Computed values

| Compound | Space group | Functional | a-axis length [Å] |
|---|---|---|---|
| cubic CrRh3 | Pm-3m | r²SCAN | 3.785 |